| formula | space group | system | theory | remark | result |
|---|---|---|---|---|---|
| monoclinic Ba₂Zn₂P₂O₁₁Te | P2₁/c, monoclinic | - | DFT-r2SCAN | - | shear elastic modulus 26 GPa; E 67 GPa |
| tetragonal HgAg₂SiTe₄ | I4̄2m, tetragonal | Be interstitial | r²SCAN, against HSE06's band edges | - | EC − ED 0.07 eV; depth ΔE of the deepest defect level from the closer of Ec and Ev 0.07 eV |
| orthorhombic IrZrSi(112) slab | Pnma, orthorhombic | - | DFT-r2SCAN | - | specific surface energy 2.15 J/m2 |
| tetragonal SnIn₆Pt₂Pr(116) slab | I4/mmm, tetragonal | - | RPBE | - | electron work function 3.93 eV |
| LaPO4 | P21/c | (011) surface | DFT-r2SCAN | - | IP 7.21 eV |
| monoclinic Mo₁₂In₁₁SbO₄₈ | C2/m, monoclinic | - | r²SCAN+U | the magnetic order is undecided | site magnetic moment (max.) 1.06 Bohr magnetons; μ0M 0.03 T; energetic preference for ferromagnetism over the lowest-lying alternative ordering 0.0 meV per magnetic atom |
| monoclinic Rh₂Y₂Si | C2/c, monoclinic | - | DFT-r2SCAN | - | atomic volume 19.5 Å3/atom |
| monoclinic SnRhS | P2₁/c, monoclinic | - | DFT-r2SCAN | - | theoretical E_gap 0.25 eV |